Simulation summary

alpha-VIr, [100] axis strained by -1.5%, remaining dimensions unchanged by SevenNet-l3i5 (machine-learned potential) (remark: doubtful: it relaxed to a cell whose proportions differ from the given one's by over 8%) → energy relative to the unstrained cell 2.825 meV/atom, uniaxial stress, positive in tension -4.408 GPa